Calculations on HfCl4 adsorbed on a full inhibitor layer of isopropanol (bound by iPrOH → C3H7O* + ½ H2; 4.0 per nm²) on W(110) (clean surface) (in-plane cell area 1.48 nm²) with r²SCAN+rVV10 (remark: it binds more strongly between the inhibitors) yield a d(Hf_mol···H_inh), shortest of 3.06 Å, a height of the precursor's Hf relative to the undisturbed layer's topmost non-H atom of 3.4 Å and a sum of the Bader net atomic charges over the adsorbed molecule of -0.05 e.